Computed values

r2SCAN meta-GGA run on Mo6NiZn3N2 (P21, no. 4), neutral N vacancy (VN), under nitrogen-rich conditions finished: defect formation energy = 1.54 eV
r2SCAN meta-GGA run on Ni6Cu3Ga2Si (Immm, no. 71) finished: cell volume per atom = 11.1 Å³ per atom